## SrPbF4 (P4/mmm)
DFT-PBE results
PbF2–SrF2 mixing energy (Fm-3m endmembers as reference): -1.485 meV/atom